Within LAK on r²SCAN geometries, a Zn atom (neighbours O at 1.98, 1.98, 2.02 and 2.36 Å; nearest metal Zn at 2.81 Å; 1.38 Å from the defect) at an O vacancy (charge +1; the missing O was bonded to 1 Ga and 2 Zn; nearest metals Zn at 1.4 Å, Ga at 1.8 Å, Zn at 3.0 Å, Zn at 3.3 Å and Ga at 3.4 Å) in a-Ga-Zn-O (cation ratio Ga:Zn = 1:2) (remark: not checked against measurements; a learned potential made the glass; the isotropic part lacks core polarization; this form is never the stable one in HSE06) is found to have a ⁶⁷Zn isotropic hf coupling of 51.9 MHz, a zinc-67 principal hyperfine parameter A of smallest magnitude of 42.9 MHz, an intermediate-magnitude ⁶⁷Zn A-tensor principal component of 50.4 MHz and a largest-magnitude principal component of the zinc-67 hyperfine interaction of 62.5 MHz.
a pair of neutral Zr and Ba atoms in vacuum (putative electronic ground state) was studied in scalar-relativistic r²SCAN, where its E(next) − E(lowest) for the electron configurations found at R = 1.2 Å equals 0.81 eV, its E(next) − E(lowest) for the electron configurations found at R = 1.3 Å equals 0.77 eV, its E(next) − E(lowest) for the electron configurations found at R = 1.4 Å equals 0.73 eV, its E(next) − E(lowest) for the electron configurations found at R = 1.5 Å equals 0.89 eV, its E(next) − E(lowest) for the electron configurations found at R = 1.6 Å equals 0.84 eV and its E(next) − E(lowest) for the electron configurations found at R = 1.8 Å equals 0.43 eV.
An O atom (bonded to 1 Ga and 2 Zn; 3.16 Å from the defect) at interstitial H (charge -1; as a hydroxyl; nearest metals Zn at 2.3 Å, Zn at 2.6 Å, In at 2.9 Å, In at 3.0 Å and In at 3.3 Å) in low-density amorphous structure of InGaZnO4 at 5.24 grams per cubic centimetre was studied in LAK on r²SCAN geometries (remark: such values missed their lab check; a learned potential made the glass; metals trap two of the electrons, and in HSE06 such forms are almost never as stable as charge +1), where its C_Q (e²qQ/h) of ¹⁷O equals 3.82 MHz.
a single Ir atom adsorbed on Cu(111) at a biaxial strain of −3% was studied in RPBE (remark: the same calculation in r2SCAN+rVV10 missed its lab check on metal adatoms), where its atomic adsorption energy with respect to the isolated atom (negative means binding) equals -3.566 eV.
The band of the symmetric C-H stretch of CH2 bonded to C and N (one mode per cell) at the reacting site after the step Si-H* + Hf(NEtMe)4 → Si-Hf(NEtMe)3* + HNEtMe on Si(100)-(2×1) with the dangling bond of each dimer atom saturated by H (cell area 1.2 nm²) was studied in rev-vdW-DF2 (remark: not checked against measurements; the product may have lower forms), where its IR intensity per cell from the dynamic dipole normal to the surface equals 3.9 km/mol.
Within HSE06 on r²SCAN geometries, a Ga atom (bonded to 4 O at 1.82 to 1.87 Å) in amorphous 3:1:2 indium-gallium-zinc oxide (undefected host, quenched structure no. 3) (remark: such values missed their lab check; a learned potential made the glass) is found to have a ⁷¹Ga quadrupolar coupling constant C_Q of 14.3 MHz.
Within r²SCAN, F trapped at a vacancy of Si in TaSi2 [P6222] (F next to 1 Si and 1 Ta) is found to have a Bader charge on F of -0.92 e and a F Bader volume of 9.7 Å³.
gaseous BMe(OiPr)⁺ (singlet, cation of: isopropoxo(methyl)boron) was studied in ωB97X-D3(BJ), where its zero point energy (ZPE) equals 3.789 eV.
Within PW6B95-D3(BJ)//ωB97X-D3(BJ), the gas-phase oxidative addition CuI + H2 → CuH2I (remark: the same calculation in ωB97M-V missed its lab check on activation energies) is found to have an activation enthalpy ΔH‡ at 298 K for the triplet pathway from isolated reactants of 314.9 kJ/mol.
Within r²SCAN + a Boltzmann size-effect model, half-Heusler NiMgSb ((111) surface orientation, in-plane transport direction orthogonal to [10-1], no grain boundaries, purely diffuse surface scattering) (remark: not checked against measurements; its bulk resistivity comes from a calculation that missed its lab check) is found to have a square-wire resistivity at 295 K and 5 nm linewidth of 29.3 uOhm cm, a square-wire resistivity at 295 K and 10 nm linewidth of 18.7 uOhm cm and a square-wire resistivity at 295 K and 20 nm linewidth of 13.5 uOhm cm.
Within r²SCAN, monoclinic P21/c ZrO2 co-doped with Lu (12.5%) and Ta (12.5%) on the cation sublattice (fully relaxed, single Zr24Lu4Ta4O64 SQS) (remark: not checked against measurements) is found to have an energy relative to the polar orthorhombic Pca2_1 phase of -39.8 meV per formula unit.
the thermal ALD cycle Rh(acac)(CO)2 / purge / O3 / purge for Rh on Rh(111) (doses: 10 Pa for 2 s then 100 Pa for 10 s, with 5 s purges, acac: acetylacetonate) was studied in a mean-field microkinetic model on r²SCAN+rVV10//rev-vdW-DF2 (worse than guessing on published processes) (remark: this model missed its lab check; the model has no sink for the precursor's carbon, so any that stays limits growth; the slab's lower magnetic state isn't used), where its lower limit of the ALD temperature window (scanned from 50 to 400 °C) equals 150 °C.
Within r²SCAN+rVV10, bis(ethylcyclopentadienyl)ruthenium adsorbed on a full inhibitor layer of trimethoxy(propyl)silane (bound by Si(nPr)(OMe)3 → SiC6H15O3* + ½ H2; 1.9 per nm²), less one molecule per cell, on Ru(0001) (clean surface) (1.57 nm² supercell) is found to have a shortest H–Ru distance between the molecule and the surface (H in the molecule, Ru in the surface) of 1.79 Å, a d_min(Ru_mol–Ru_surf) of 2.51 Å, a height of the precursor Ru atom above the topmost heavy atom of the undisturbed layer of -3.2 Å and a net QTAIM (Bader) charge of the adsorbed species of -0.33 e.
Within r²SCAN, V_N-mediated C_N diffusion in aluminum nitride (AlN) (path: the lowest for long-range travel within one plane, charge 0) (remark: a rival form or path lies close; not checked against measurements) is found to have an activation volume for migration (positive when the barrier increases with pressure) of 5.0 Å³, a ∂Em/∂ε_biax in the (001) plane, tensile strain positive of -33 meV/%, a minimum strain derivative of the migration barrier over orientations, uniaxial stress along [100] (tensile strain positive) of -34 meV/% and an upper limit over orientations of the slope of hopping barrier versus tensile strain, uniaxial loading along [100] of 24 meV/%.
Within ωB97X-D3(BJ), gaseous MoClBr⁻ (sextet, anion of: bromochloromolybdenum) is found to have a zero point energy (ZPE) of 0.039 eV.
Within HSE06 on r²SCAN+rVV10 geometries, antipolar Pbca ZrO2 doped with 12.5 cat.% Ce that successively fills adjacent cation planes perpendicular to the b axis of the polar phase (Zr28Ce4O64 cell at its equilibrium lattice parameters) (remark: not checked against measurements) is found to have a calculated band-gap energy (counting any defect levels) of 4.0 eV.